Calculated properties

Mg6SnO8 in Fm-3m, -1.5% biaxial strain in the (001) plane; rigid-ion Morse (force field); V/N 10.5 A^3/atom
KScRu2O6 in P4/mmm, #123, at 3 GPa; vdW-DF-cx; V/N 11.3 A^3/atom
ZrNbC2 in P-6m2, #187, at 5 GPa; DFT-r2SCAN; V/N 11.8 A^3/atom
Ni3B2 in Immm, #71; PET-OMat-S (machine-learned potential); V/N 8.6 A^3/atom
Sc4Pt3Zn in P4/mmm, +0.8% biaxial strain in the (001) plane; DFT-r2SCAN; V/N 18.0 A^3/atom
Ir3RuTe8 in R-3; SevenNet-0 (machine-learned potential); V/N 23.1 A^3/atom
Pb2Hg2SnSe5 in R3m, #160; DFT-PBEsol; V/N 25.7 A^3/atom
Al4N2AsSb in Pmm2; TM; V/N 16.3 A^3/atom